Relaxed structures from a DFT study of interstitial H near the interface of Si2N2O on Si(001)

They can include metastable forms and reference structures, such as a clean host or a free molecule. Learned potentials proposed many of the starting structures, and made any amorphous part.

A periodic cell (H9N50O25Si161, charge -1), relaxed in r2SCAN:
245
Lattice="11.5491 0 0 0 11.5491 0 -0.0578 0.2343 28.0609" pbc="T T T"
O 7.355 7.462 0.105
N 11.327 0.218 0.171
N 3.502 3.328 0.355
Si 9.494 3.902 0.718
Si 6.537 11.476 0.672
Si 1.381 0.328 0.896
Si 5.101 3.692 0.921
Si 5.889 7.624 0.862
Si 1.368 7.764 0.901
Si 9.701 0.092 0.987
Si 10.479 7.805 0.991
Si 2.075 4.018 1.136
Si 1.899 9.805 2.039
Si 5.814 1.806 2.106
Si 9.622 5.867 2.075
Si 5.961 9.64 2.096
Si 5.581 5.707 2.184
Si 9.525 2.059 2.252
Si 9.758 9.671 2.254
Si 1.67 2.086 2.412
Si 1.921 5.978 2.361
Si 7.642 5.819 3.443
Si 3.898 9.761 3.378
Si 3.806 1.921 3.486
Si 7.623 1.993 3.591
Si 11.472 5.781 3.598
Si 7.784 9.622 3.569
Si 0.093 9.752 3.617
Si 11.359 2.049 3.744
Si 3.823 5.933 3.689
Si 3.827 0.051 4.887
Si 3.829 3.887 4.871
Si 7.667 3.945 4.895
Si 7.68 7.71 4.912
Si 11.533 7.772 4.918
Si 3.865 7.903 4.913
Si 7.696 11.587 4.912
Si 11.51 0.082 5.014
Si 11.473 3.955 5.051
Si 1.924 0.084 6.3
Si 5.755 0.072 6.259
Si 9.576 0.059 6.338
Si 1.925 3.907 6.275
Si 5.74 3.95 6.25
Si 9.536 3.951 6.337
Si 1.925 7.8 6.272
Si 5.766 7.815 6.3
Si 9.6 7.763 6.297
Si 5.758 2.023 7.612
Si 1.941 5.845 7.612
Si 5.733 5.857 7.638
Si 1.917 2.011 7.658
Si 9.574 2.012 7.667
Si 9.581 5.858 7.69
Si 1.897 9.712 7.661
Si 5.76 9.736 7.668
Si 9.573 9.689 7.689
Si 3.845 2.043 9
Si 7.652 2.025 9.02
Si 11.52 2.025 9
Si 0.009 5.83 8.975
Si 3.823 5.84 9.019
Si 7.645 5.856 9.032
Si 3.828 9.733 9.027
Si 11.527 9.709 9.026
Si 7.654 9.738 9.061
Si 0 7.741 10.331
Si 3.827 7.776 10.343
Si 3.834 0.147 10.373
Si 7.653 0.137 10.414
Si 11.518 0.116 10.365
Si -0.006 3.937 10.391
Si 3.82 3.929 10.422
Si 7.658 3.925 10.416
Si 7.638 7.784 10.371
Si 9.608 7.75 11.648
Si 9.604 0.119 11.738
Si 1.901 0.195 11.717
Si 1.915 7.782 11.701
Si 5.718 7.757 11.731
Si 5.723 0.15 11.786
Si 1.89 3.935 11.811
Si 5.735 3.915 11.803
Si 9.615 3.94 11.756
Si 1.893 9.775 12.945
Si 5.689 9.708 13.016
Si 9.59 9.668 12.972
Si 9.674 2.025 13.148
Si 5.755 5.846 13.137
Si 1.93 5.898 13.131
Si 9.55 5.89 13.082
Si 1.891 2.034 13.25
Si 5.724 2.042 13.261
Si 7.646 9.562 14.266
Si 3.747 9.745 14.341
Si -0.013 9.83 14.272
Si 11.487 6.005 14.387
Si 7.768 2.012 14.496
Si 3.862 5.847 14.536
Si 7.661 5.872 14.527
Si 3.779 2.032 14.705
Si -0.029 2.055 14.679
Si 7.713 11.467 15.556
Si 3.751 7.864 15.718
Si 11.482 8.005 15.667
Si 0.011 4.197 15.844
Si 7.829 3.937 15.898
Si 7.436 7.818 15.86
Si 3.803 11.498 15.899
Si 11.446 11.501 15.926
Si 3.84 4.031 16.105
Si 5.893 10.763 16.766
Si 9.495 8.22 16.878
Si 1.819 7.87 17.054
Si 1.829 11.11 17.239
Si 9.382 11.124 17.157
Si 5.938 3.645 17.255
Si 9.746 4.43 17.314
Si 1.814 4.64 17.321
Si 5.396 8.335 17.297
O 9.338 1.002 18.016
N 1.689 6.298 18.017
N 1.859 9.45 17.959
N 9.106 9.6 18.048
N 6.111 2.153 18.263
H 10.063 3.359 18.282
O 5.33 6.987 18.319
H 4.589 9.107 18.317
Si 9.781 6.59 18.442
O 1.5 3.497 18.485
N 1.929 0.652 18.598
Si 6.176 0.452 18.674
N 6.374 4.606 18.679
N 8.28 7.146 19.096
Si 1.731 2.193 19.411
Si 5.536 5.876 19.432
Si 8.876 1.409 19.5
Si 6.662 3.174 19.533
Si 8.309 8.843 19.463
N 11.035 7.042 19.634
N 4.88 11.227 19.593
Si 3.331 0.331 19.685
Si 1.128 6.544 19.669
Si 1.663 9.446 19.666
N 7.519 0.427 19.862
H 7.941 6.665 19.924
O 6.817 9.353 19.922
N 3.368 2.029 19.968
N 8.267 2.958 19.992
N 4.14 5.055 20.027
O 0.094 9.655 20.053
N 2.114 7.899 20.325
O 10.14 1.115 20.473
N 2.545 10.612 20.589
Si 4.131 3.361 20.689
Si 10.856 8.391 20.714
Si 5.504 9.988 20.709
N 1.356 5.294 20.771
O 6.283 6.435 20.837
N 0.805 2.473 20.934
O 5.719 3.027 20.87
N 9.237 8.78 20.938
Si 3.016 5.428 21.242
N 4.735 8.563 21.422
Si 7.492 0.302 21.581
Si 10.856 2.035 21.601
Si 8.442 3.229 21.695
O 10.052 3.461 21.812
Si 1.337 3.885 21.777
Si 3.084 8.102 21.786
N 3.051 3.838 21.892
N 6.023 11.1 21.977
H 7.698 4.403 22.131
Si 5.915 7.427 22.092
O -0.022 8.165 22.185
Si 2.427 10.756 22.26
N 8.707 10.95 22.348
N 8.033 1.737 22.499
N 3.062 6.554 22.507
Si 8.687 9.267 22.477
N 7.174 8.447 22.744
O 3.61 11.7 22.738
O 1.079 11.402 22.828
N 2.591 9.232 22.967
Si 5.138 0.291 23.211
N 10.754 1.39 23.228
Si 9.133 0.688 23.41
N 5.172 2.003 23.392
H 6.047 2.509 23.392
N 0.806 4.243 23.438
N 5.382 6.368 23.466
H 6.776 8.806 23.613
Si 11.101 8.054 23.742
Si 0.815 1.051 23.891
O 7.948 6.04 23.871
N 10.531 6.479 23.941
N 9.737 9.104 23.918
N 2.2 2.094 23.968
Si 3.775 5.952 23.985
Si 3.876 2.582 24.298
N 3.497 4.291 24.445
Si 11.318 5.083 24.427
Si 6.524 5.947 24.611
Si 2.202 9.338 24.621
Si 1.891 3.65 24.661
Si 9.21 5.923 24.828
N 0.883 8.201 24.84
N 5.413 11.33 24.814
H 1.795 10.675 24.932
N 8.521 11.543 24.913
N 9.873 4.332 25.02
H 5.229 10.384 25.122
O 6.547 4.445 25.225
Si 9.207 10.012 25.282
N 3.207 6.763 25.408
O 0.57 0.682 25.458
O 3.465 9.277 25.718
O 6.434 7.085 25.783
N 0.658 5.529 25.883
Si 1.511 6.971 25.873
N 4.127 2.055 25.971
Si 5.416 0.951 26.064
N 6.861 1.934 26.146
O 8.077 9.169 26.111
O 8.918 6.663 26.248
N 9.793 1.719 26.327
N 1.629 3.229 26.334
O 10.411 10.467 26.292
Si 8.256 0.961 26.368
Si 9.761 3.413 26.448
Si 10.976 0.456 26.545
Si 6.874 3.602 26.597
Si 7.7 7.683 26.606
Si 3.555 7.931 26.64
Si 2.941 2.424 27.143
Si 0.793 4.41 27.256
N 8.368 3.865 27.365
N 1.993 7.668 27.387
O 5.446 11.637 27.458
O 5.785 4.223 27.579
H 10.015 8.184 27.641
N 10.787 3.965 27.699
O 4.717 8.021 27.725
O 2.406 1.007 27.794
N 8.14 0.275 28.008

A periodic cell (H9N50O25Si161, charge +1), relaxed in HSE06:
245
Lattice="11.5491 0 0 0 11.5491 0 -0.0578 0.2343 28.0609" pbc="T T T"
O 7.338 7.455 0.098
N 11.325 0.211 0.182
N 3.506 3.315 0.368
Si 9.505 3.908 0.74
Si 6.545 11.49 0.71
Si 1.38 0.316 0.91
Si 5.099 3.69 0.943
Si 5.882 7.619 0.871
Si 1.353 7.748 0.911
Si 9.706 0.099 1.005
Si 10.469 7.807 1.012
Si 2.084 4.013 1.144
Si 1.896 9.796 2.04
Si 5.826 1.821 2.137
Si 9.623 5.873 2.097
Si 5.964 9.641 2.105
Si 5.583 5.71 2.203
Si 9.539 2.07 2.266
Si 9.76 9.68 2.268
Si 1.675 2.085 2.418
Si 1.921 5.975 2.371
Si 3.901 9.777 3.374
Si 3.811 1.944 3.495
Si 7.645 5.834 3.458
Si 7.639 2.021 3.609
Si 11.476 5.794 3.608
Si 7.787 9.637 3.577
Si 0.1 9.764 3.62
Si 3.825 5.952 3.699
Si 11.369 2.069 3.755
Si 3.837 0.07 4.88
Si 7.706 0.059 4.91
Si 3.835 3.911 4.881
Si 7.684 3.971 4.915
Si 7.688 7.73 4.918
Si -0.009 7.79 4.919
Si 3.872 7.929 4.911
Si 11.522 0.1 5.01
Si 11.484 3.976 5.062
Si 5.765 0.101 6.25
Si 1.937 0.115 6.285
Si 9.588 0.086 6.328
Si 1.933 3.944 6.285
Si 5.749 3.98 6.256
Si 1.935 7.835 6.265
Si 5.774 7.845 6.296
Si 9.611 7.794 6.295
Si 9.555 3.984 6.356
Si 1.932 2.037 7.647
Si 5.771 2.05 7.605
Si 1.95 5.894 7.612
Si 5.745 5.894 7.636
Si 1.913 9.753 7.644
Si 9.594 2.033 7.664
Si 9.603 5.903 7.697
Si 9.587 9.725 7.678
Si 5.773 9.771 7.657
Si -0.005 2.051 8.992
Si 3.857 2.076 8.984
Si 7.669 2.058 9.006
Si 0.028 5.909 8.988
Si 3.833 5.887 9.01
Si 7.661 5.903 9.024
Si -0.003 9.766 9.002
Si 3.84 9.78 9.008
Si 7.669 9.783 9.045
Si 0.021 3.982 10.344
Si 0.023 7.843 10.343
Si 3.834 7.832 10.322
Si 0.001 0.145 10.37
Si 3.852 0.186 10.361
Si 7.674 0.177 10.405
Si 3.829 3.966 10.392
Si 7.681 3.966 10.389
Si 7.659 7.838 10.356
Si 9.62 7.862 11.649
Si 1.937 0.224 11.728
Si 9.627 0.174 11.727
Si 9.656 3.996 11.701
Si 5.728 7.819 11.693
Si 1.948 7.872 11.71
Si 5.74 0.207 11.768
Si 1.898 3.978 11.771
Si 5.748 3.957 11.756
Si 9.626 5.958 13
Si 1.979 9.839 13.025
Si 5.696 9.763 12.993
Si 9.582 9.765 13.025
Si 9.733 2.096 13.099
Si 1.917 5.949 13.065
Si 5.747 5.901 13.059
Si 1.897 2.086 13.217
Si 5.748 2.102 13.231
Si 7.71 5.933 14.343
Si 7.587 9.71 14.315
Si 0.021 9.854 14.273
Si 7.827 2.13 14.415
Si 3.837 5.895 14.429
Si 11.515 6.023 14.378
Si 3.866 9.824 14.452
Si -0.003 2.081 14.669
Si 3.782 2.119 14.655
Si 7.73 11.652 15.59
Si 3.766 7.835 15.715
Si 7.59 7.812 15.721
Si -0.003 8.021 15.66
Si 7.879 4.094 15.763
Si 0.034 4.21 15.841
Si 11.49 11.507 15.916
Si 3.818 4.136 16.014
Si 3.841 11.66 15.973
Si 9.562 8.227 16.881
Si 5.976 0.652 17.013
Si 5.958 3.87 17.042
Si 1.857 7.842 17.092
Si 5.628 7.928 17.094
Si 9.424 11.139 17.124
Si 9.736 4.472 17.254
Si 1.828 4.62 17.331
Si 1.853 11.085 17.266
H 5.696 9.37 17.513
N 6.132 2.243 17.785
O 9.359 0.952 18.044
N 1.692 6.276 18.042
N 1.933 9.421 17.99
N 9.079 9.613 18.011
H 9.92 3.367 18.208
Si 9.779 6.582 18.44
O 5.298 7.045 18.447
O 1.587 3.423 18.463
N 1.918 0.569 18.645
N 6.353 4.589 18.601
Si 6.368 11.065 18.963
N 8.257 7.161 19.065
Si 6.623 3.031 19.268
Si 1.742 2.127 19.427
Si 8.359 8.838 19.434
Si 8.864 1.317 19.515
Si 5.546 5.808 19.465
Si 3.316 0.218 19.722
Si 1.115 6.491 19.696
N 11.008 6.976 19.665
Si 1.648 9.398 19.692
N 4.803 10.893 19.659
O 6.77 9.488 19.762
N 7.543 0.314 19.937
N 8.198 2.849 19.875
H 7.909 6.684 19.892
N 3.375 1.909 19.992
O 0.064 9.585 20.004
N 4.174 4.98 20.054
N 2.083 7.849 20.358
O 10.117 1.053 20.497
O 5.715 2.835 20.625
N 2.492 10.553 20.65
Si 4.144 3.263 20.668
Si 10.84 8.347 20.723
N 1.379 5.224 20.764
O 6.308 6.384 20.843
N 0.783 2.431 20.919
N 9.214 8.782 20.928
Si 5.395 9.873 20.945
Si 3.029 5.349 21.255
N 4.705 8.43 21.513
Si 10.82 2.019 21.591
Si 8.356 3.17 21.587
Si 7.476 0.259 21.658
O 9.965 3.421 21.712
Si 1.345 3.815 21.788
Si 3.017 8.022 21.842
N 3.065 3.752 21.874
H 7.598 4.346 21.995
Si 5.913 7.309 22.143
N 5.994 11.057 22.052
O 11.486 8.159 22.198
Si 2.376 10.704 22.318
N 8.688 10.918 22.41
N 8.001 1.71 22.484
N 3.041 6.471 22.526
Si 8.688 9.241 22.501
N 7.128 8.457 22.667
O 3.586 11.629 22.774
O 1.041 11.378 22.864
N 2.555 9.174 23.005
N 10.731 1.403 23.224
Si 5.093 0.28 23.279
Si 9.125 0.692 23.438
N 5.126 1.994 23.37
N 0.779 4.19 23.418
H 6.016 2.462 23.48
N 5.376 6.289 23.485
H 6.672 8.919 23.455
Si 11.079 8.024 23.766
Si 0.787 1.048 23.906
O 7.933 6.027 23.863
N 10.518 6.448 23.937
N 9.71 9.067 23.938
N 2.169 2.084 23.978
Si 3.76 5.907 24.014
Si 3.834 2.559 24.318
Si 11.298 5.043 24.405
N 3.462 4.263 24.453
Si 6.528 5.918 24.642
Si 1.853 3.647 24.697
Si 2.169 9.297 24.668
Si 9.196 5.904 24.829
N 0.854 8.158 24.863
H 1.746 10.638 24.939
N 5.398 11.331 24.866
N 8.516 11.554 24.934
N 9.858 4.319 25.027
H 5.177 10.398 25.188
O 6.567 4.43 25.258
Si 9.187 10.011 25.299
N 3.205 6.758 25.406
O 0.544 0.658 25.459
N 0.712 5.443 25.824
O 6.425 7.084 25.773
O 3.428 9.26 25.756
Si 1.509 6.923 25.874
N 4.118 2.048 25.981
Si 5.414 0.96 26.113
O 8.056 9.167 26.112
N 6.859 1.933 26.167
O 8.9 6.662 26.234
N 9.792 1.719 26.342
O 10.392 10.461 26.3
Si 8.256 0.965 26.404
N 1.619 3.179 26.358
Si 9.758 3.412 26.468
Si 10.964 0.447 26.563
Si 6.881 3.595 26.637
Si 7.685 7.681 26.606
Si 3.533 7.906 26.665
Si 2.94 2.404 27.17
Si 0.801 4.379 27.263
N 8.374 3.859 27.394
N 1.971 7.613 27.393
O 5.442 11.661 27.504
O 5.788 4.219 27.605
N 10.785 3.986 27.701
O 4.698 7.994 27.741
H 9.998 8.172 27.663
O 2.416 0.986 27.816
N 8.141 0.285 28.034

A periodic cell (H9N50O25Si161, charge +1), relaxed in HSE06:
245
Lattice="11.5491 0 0 0 11.5491 0 -0.0578 0.2343 28.0609" pbc="T T T"
O 7.343 7.482 0.103
N 11.324 0.226 0.17
N 3.503 3.323 0.372
Si 9.5 3.909 0.728
Si 6.543 11.494 0.677
Si 1.377 0.328 0.896
Si 5.099 3.692 0.939
Si 5.881 7.631 0.865
Si 1.357 7.759 0.912
Si 9.702 0.1 0.984
Si 10.472 7.804 1.011
Si 2.08 4.015 1.146
Si 1.89 9.803 2.04
Si 5.817 1.808 2.122
Si 9.621 5.866 2.091
Si 5.959 9.649 2.095
Si 5.581 5.711 2.192
Si 9.53 2.061 2.255
Si 9.755 9.679 2.256
Si 1.671 2.081 2.415
Si 1.92 5.977 2.368
Si 7.64 5.815 3.45
Si 3.895 9.761 3.372
Si 3.806 1.916 3.487
Si 7.629 1.992 3.597
Si 11.473 5.775 3.601
Si 7.781 9.621 3.568
Si 0.09 9.749 3.617
Si 11.36 2.043 3.746
Si 3.823 5.932 3.694
Si 3.826 0.045 4.884
Si 3.831 3.882 4.866
Si 7.671 3.941 4.899
Si 7.679 7.707 4.91
Si 11.531 7.767 4.914
Si 3.864 7.904 4.91
Si 7.697 11.582 4.909
Si 11.511 0.076 5.012
Si 11.476 3.949 5.051
Si 5.741 3.941 6.246
Si 1.925 0.075 6.292
Si 5.755 0.064 6.251
Si 1.928 3.898 6.269
Si 9.541 3.941 6.337
Si 1.923 7.793 6.264
Si 5.766 7.808 6.294
Si 9.601 7.755 6.291
Si 9.577 11.598 6.331
Si 1.921 1.999 7.647
Si 5.759 2.013 7.603
Si 1.94 5.836 7.601
Si 5.733 5.848 7.629
Si 9.579 1.998 7.66
Si 9.584 5.849 7.682
Si 1.897 9.703 7.651
Si 5.761 9.729 7.659
Si 9.575 9.68 7.68
Si 3.846 2.029 8.986
Si 7.655 2.012 9.006
Si 11.528 2.003 8.988
Si 0.011 5.815 8.967
Si 3.821 5.826 9.004
Si 7.648 5.842 9.018
Si 3.828 9.722 9.012
Si 7.657 9.727 9.048
Si 11.528 9.698 9.014
Si 0.003 7.731 10.315
Si 3.821 7.762 10.322
Si -0.019 0.097 10.36
Si 3.834 0.133 10.357
Si 7.661 0.125 10.4
Si -0.004 3.913 10.371
Si 3.814 3.913 10.402
Si 7.663 3.911 10.399
Si 7.645 7.771 10.351
Si 9.612 7.736 11.63
Si 9.611 0.112 11.724
Si 1.913 0.173 11.716
Si 9.621 3.909 11.736
Si 5.718 7.732 11.694
Si 1.916 7.766 11.686
Si 5.726 0.141 11.761
Si 1.886 3.911 11.791
Si 5.733 3.893 11.772
Si 1.901 9.749 12.948
Si 9.624 9.659 12.949
Si 9.584 5.863 13.045
Si 5.691 9.686 12.968
Si 9.679 2.006 13.15
Si 5.742 5.826 13.099
Si 1.909 5.876 13.099
Si 1.875 2.018 13.238
Si 5.721 2.026 13.236
Si 7.65 9.545 14.198
Si 3.779 9.705 14.326
Si 0 9.833 14.281
Si 7.677 5.763 14.441
Si 11.492 5.991 14.39
Si 7.753 1.997 14.479
Si 3.843 5.79 14.485
Si 3.777 2.035 14.669
Si -0.031 2.052 14.688
Si 7.761 11.423 15.52
Si 7.657 7.735 15.706
Si 3.71 7.798 15.69
Si -0.024 8.002 15.661
Si 3.717 11.491 15.85
Si 7.819 3.904 15.91
Si 0.002 4.194 15.854
Si 11.444 11.501 15.94
Si 3.808 4.02 16.094
Si 5.859 11.1 16.75
Si 9.574 8.235 16.927
Si 5.637 7.847 16.975
Si 1.826 7.861 17.103
H 5.776 9.529 17.235
Si 9.384 11.132 17.177
Si 5.901 3.68 17.252
Si 9.734 4.436 17.316
Si 1.795 4.641 17.338
Si 1.811 11.102 17.281
O 9.278 1.009 18.013
N 1.679 6.301 18.039
N 1.907 9.443 17.986
N 9.091 9.604 18.039
N 6.073 2.22 18.292
H 10.043 3.365 18.282
O 5.29 7.161 18.409
O 1.513 3.488 18.488
Si 9.77 6.589 18.473
N 1.94 0.652 18.617
N 6.335 4.692 18.646
Si 6.146 0.543 18.778
N 8.254 7.17 19.077
Si 1.737 2.201 19.438
Si 8.854 1.459 19.502
Si 6.655 3.268 19.535
Si 5.498 5.922 19.471
Si 8.3 8.86 19.477
N 4.862 11.195 19.58
Si 3.318 0.326 19.72
Si 1.111 6.545 19.7
N 11.015 7.035 19.654
Si 1.659 9.442 19.697
N 7.494 0.486 19.886
H 7.888 6.692 19.894
O 6.809 9.393 19.901
N 3.379 2.03 19.983
N 8.254 3.015 19.981
N 4.105 5.096 20.015
O 0.082 9.641 20.028
N 2.106 7.897 20.343
O 10.127 1.156 20.448
N 2.534 10.609 20.613
Si 4.119 3.386 20.693
Si 10.843 8.396 20.728
N 1.341 5.296 20.789
O 6.266 6.47 20.839
Si 5.518 10.007 20.75
N 0.808 2.478 20.938
O 5.717 3.116 20.864
N 9.225 8.799 20.936
Si 2.994 5.452 21.257
N 4.731 8.584 21.426
Si 7.492 0.337 21.608
Si 10.85 2.049 21.599
Si 8.447 3.257 21.7
O 10.056 3.479 21.79
Si 1.333 3.885 21.803
Si 3.08 8.122 21.809
N 3.049 3.861 21.891
N 6.019 11.14 21.984
H 7.71 4.433 22.14
Si 5.903 7.447 22.122
O -0.039 8.183 22.191
Si 2.423 10.766 22.292
N 8.708 10.974 22.345
N 8.045 1.764 22.496
N 3.071 6.573 22.512
Si 8.683 9.291 22.487
N 7.163 8.48 22.738
O 3.613 11.72 22.724
O 1.081 11.428 22.838
N 2.59 9.244 22.99
Si 5.127 0.324 23.23
N 10.755 1.406 23.216
Si 9.142 0.708 23.419
N 5.157 2.035 23.389
N 0.794 4.25 23.442
H 6.037 2.526 23.45
N 5.381 6.388 23.477
H 6.782 8.822 23.62
Si 11.088 8.066 23.755
Si 0.816 1.079 23.898
O 7.942 6.057 23.873
N 9.728 9.124 23.916
N 2.191 2.13 23.968
Si 3.773 5.971 24.001
N 10.524 6.493 23.955
Si 3.861 2.604 24.313
N 3.485 4.315 24.447
Si 11.308 5.093 24.43
Si 6.526 5.974 24.629
Si 2.185 9.343 24.648
Si 1.88 3.685 24.688
Si 9.2 5.937 24.838
N 0.871 8.203 24.847
N 5.406 11.357 24.822
H 1.759 10.681 24.932
N 8.523 11.569 24.911
N 9.867 4.351 25.028
H 5.201 10.417 25.134
O 6.548 4.482 25.254
Si 9.204 10.036 25.286
N 3.203 6.795 25.406
O 0.563 0.701 25.454
O 3.437 9.3 25.748
O 6.433 7.129 25.774
N 0.693 5.505 25.862
Si 1.509 6.973 25.875
N 4.124 2.075 25.975
Si 5.419 0.98 26.074
N 6.865 1.958 26.143
O 8.083 9.19 26.113
N 9.795 1.738 26.325
N 1.632 3.227 26.349
O 8.904 6.681 26.25
O 10.41 10.489 26.284
Si 8.258 0.984 26.377
Si 10.974 0.474 26.547
Si 9.761 3.431 26.457
Si 6.878 3.621 26.615
Si 7.696 7.71 26.611
Si 3.537 7.947 26.658
Si 2.941 2.426 27.158
Si 0.8 4.409 27.264
N 8.374 3.875 27.379
N 1.976 7.66 27.393
O 5.453 11.669 27.464
O 5.79 4.219 27.605
N 10.788 3.987 27.701
O 4.699 8.017 27.739
H 10.008 8.172 27.661
O 2.406 1.007 27.8
N 8.142 0.295 28.01

A periodic cell (H9N50O25Si161, net moment 1 μB), relaxed in HSE06:
245
Lattice="11.5491 0 0 0 11.5491 0 -0.0578 0.2343 28.0609" pbc="T T T"
O 7.34 7.483 0.105
N 11.321 0.219 0.17
N 3.501 3.322 0.37
Si 9.498 3.905 0.731
Si 6.541 11.493 0.679
Si 1.373 0.327 0.898
Si 5.096 3.69 0.941
Si 5.877 7.632 0.865
Si 1.356 7.76 0.911
Si 9.699 0.099 0.985
Si 10.471 7.806 1.012
Si 2.078 4.016 1.145
Si 1.889 9.805 2.042
Si 5.816 1.809 2.124
Si 9.62 5.867 2.092
Si 5.956 9.65 2.096
Si 5.58 5.712 2.192
Si 9.528 2.061 2.258
Si 9.754 9.681 2.26
Si 1.669 2.083 2.416
Si 1.919 5.978 2.368
Si 3.894 9.768 3.374
Si 3.805 1.921 3.489
Si 7.639 5.821 3.45
Si 7.628 1.998 3.6
Si 11.473 5.781 3.603
Si 7.779 9.627 3.569
Si 0.09 9.755 3.619
Si 11.36 2.05 3.75
Si 3.823 5.938 3.694
Si 3.827 0.052 4.887
Si 3.833 3.889 4.867
Si 7.671 3.949 4.901
Si 7.679 7.716 4.91
Si 11.532 7.775 4.916
Si 3.866 7.912 4.91
Si 7.697 11.589 4.913
Si 11.513 0.083 5.015
Si 11.477 3.957 5.054
Si 5.742 3.951 6.249
Si 1.927 0.085 6.296
Si 5.757 0.074 6.256
Si 9.578 0.059 6.334
Si 1.932 3.91 6.27
Si 9.541 3.953 6.339
Si 1.927 7.806 6.264
Si 5.767 7.819 6.296
Si 9.601 7.768 6.291
Si 1.925 2.012 7.648
Si 5.762 2.024 7.607
Si 1.947 5.851 7.599
Si 5.736 5.86 7.631
Si 9.582 2.01 7.663
Si 9.584 5.864 7.681
Si 1.901 9.715 7.655
Si 5.764 9.739 7.664
Si 9.577 9.691 7.684
Si -0.017 2.022 8.988
Si 3.849 2.042 8.991
Si 7.659 2.026 9.011
Si 0.015 5.839 8.956
Si 3.826 5.843 9.008
Si 7.649 5.859 9.021
Si -0.018 9.713 9.017
Si 3.831 9.736 9.02
Si 7.66 9.741 9.055
Si 0.007 7.746 10.317
Si 3.828 7.778 10.332
Si -0.014 0.116 10.359
Si 3.84 0.148 10.365
Si 7.664 0.14 10.406
Si 0.004 3.943 10.357
Si 3.82 3.93 10.405
Si 7.666 3.928 10.402
Si 7.646 7.786 10.36
Si 9.618 7.754 11.635
Si 9.62 0.132 11.723
Si 1.915 0.187 11.719
Si 9.636 3.942 11.723
Si 1.918 7.781 11.691
Si 5.723 7.756 11.711
Si 5.732 0.157 11.771
Si 1.886 3.936 11.784
Si 5.737 3.911 11.779
Si 9.621 9.679 12.949
Si 5.698 9.71 12.991
Si 1.913 9.763 12.951
Si 9.699 2.042 13.124
Si 5.745 5.843 13.108
Si 1.92 5.89 13.108
Si 9.581 5.884 13.055
Si 1.881 2.044 13.225
Si 5.729 2.046 13.245
Si 7.661 9.585 14.22
Si 3.782 9.724 14.345
Si 0.004 9.834 14.274
Si 11.497 6.001 14.392
Si 7.789 2.046 14.456
Si 3.849 5.824 14.502
Si 7.675 5.817 14.459
Si -0.023 2.059 14.679
Si 3.768 2.055 14.667
Si 7.776 11.496 15.497
Si 3.76 7.822 15.719
Si 7.586 7.78 15.737
Si -0.027 8.008 15.668
Si 3.736 11.524 15.844
Si 7.818 3.935 15.904
Si 0.009 4.196 15.853
Si 11.45 11.501 15.933
Si 3.824 4.032 16.094
Si 5.877 11.101 16.666
Si 9.548 8.238 16.905
Si 1.844 7.855 17.087
Si 5.618 7.93 17.118
Si 9.38 11.139 17.161
Si 5.914 3.66 17.265
Si 9.734 4.446 17.307
Si 1.809 4.631 17.336
Si 1.829 11.1 17.264
H 5.735 9.358 17.622
O 9.3 1.009 18.017
N 1.685 6.29 18.036
N 1.913 9.44 17.981
N 9.089 9.612 18.034
N 6.069 2.2 18.303
H 10.026 3.376 18.28
O 5.196 7.027 18.423
O 1.529 3.475 18.49
Si 9.767 6.597 18.457
N 1.944 0.639 18.616
Si 6.15 0.503 18.717
N 6.354 4.649 18.675
N 8.251 7.171 19.073
Si 1.742 2.183 19.436
Si 8.852 1.432 19.502
Si 5.491 5.859 19.489
Si 8.302 8.862 19.466
Si 6.65 3.222 19.553
N 11.018 7.028 19.647
N 4.867 11.172 19.556
Si 3.326 0.305 19.706
Si 1.113 6.532 19.689
Si 1.668 9.431 19.687
N 7.49 0.458 19.869
H 7.879 6.69 19.885
O 6.821 9.376 19.94
N 3.374 2 20.007
N 8.256 2.984 19.991
N 4.109 5.032 20.049
O 0.094 9.634 20.036
N 2.106 7.883 20.339
O 10.118 1.124 20.461
N 2.548 10.592 20.613
Si 4.118 3.346 20.724
Si 10.849 8.386 20.72
Si 5.509 9.995 20.737
N 1.338 5.282 20.788
N 0.797 2.462 20.934
O 5.717 3.066 20.89
O 6.262 6.435 20.852
N 9.234 8.793 20.93
Si 2.99 5.417 21.265
N 4.73 8.568 21.427
Si 7.48 0.319 21.591
Si 10.844 2.025 21.598
Si 8.444 3.235 21.701
O 10.054 3.456 21.801
Si 1.317 3.869 21.798
Si 3.08 8.101 21.799
N 3.029 3.828 21.911
N 6.003 11.13 21.977
H 7.712 4.414 22.143
Si 5.901 7.431 22.115
O -0.041 8.163 22.19
Si 2.422 10.748 22.287
N 8.688 10.957 22.346
N 8.033 1.744 22.496
N 3.067 6.552 22.511
Si 8.679 9.275 22.475
N 7.168 8.451 22.742
O 1.078 11.411 22.832
O 3.602 11.692 22.763
N 2.581 9.222 22.982
Si 5.126 0.304 23.232
N 10.747 1.383 23.218
Si 9.129 0.691 23.412
N 5.15 2.016 23.396
H 6.026 2.517 23.421
N 0.784 4.236 23.446
N 5.375 6.378 23.484
H 6.801 8.774 23.636
Si 11.085 8.055 23.75
Si 0.808 1.058 23.895
O 7.938 6.043 23.883
N 9.726 9.115 23.912
N 2.183 2.109 23.977
Si 3.768 5.957 24
N 10.518 6.483 23.96
Si 3.854 2.589 24.312
Si 11.303 5.083 24.435
N 3.479 4.301 24.454
Si 6.519 5.962 24.631
Si 2.183 9.329 24.638
Si 1.873 3.667 24.683
Si 9.197 5.927 24.844
N 0.866 8.194 24.847
N 5.416 11.345 24.828
H 1.761 10.667 24.925
N 8.521 11.559 24.913
N 9.863 4.342 25.036
H 5.21 10.406 25.14
O 6.543 4.47 25.258
Si 9.201 10.025 25.281
N 3.196 6.781 25.409
O 0.558 0.681 25.454
O 3.437 9.287 25.739
O 6.429 7.114 25.783
N 0.679 5.504 25.871
Si 1.502 6.967 25.876
N 4.12 2.064 25.978
Si 5.418 0.971 26.074
N 6.863 1.95 26.147
O 8.077 9.179 26.107
N 9.792 1.728 26.33
N 1.626 3.221 26.349
O 8.902 6.673 26.258
O 10.401 10.477 26.289
Si 8.256 0.974 26.375
Si 10.969 0.461 26.547
Si 9.759 3.421 26.463
Si 6.876 3.612 26.617
Si 7.693 7.701 26.612
Si 3.533 7.938 26.654
Si 2.938 2.422 27.157
Si 0.795 4.404 27.265
N 8.371 3.867 27.384
N 1.974 7.659 27.393
O 5.449 11.665 27.468
O 5.79 4.214 27.608
N 10.786 3.976 27.707
O 4.696 8.014 27.737
H 10.005 8.176 27.663
O 2.403 1.006 27.803
N 8.139 0.289 28.012
